{"compound": "Mg4Se3O5", "space_group": "R3, No. 146", "method": "MS2", "remark": "doubtful: it includes the strain energy of another functional's geometry", "energy of mixing from MgO2 and MgSe2 in the Pa-3 structure [meV/atom]": 108.7}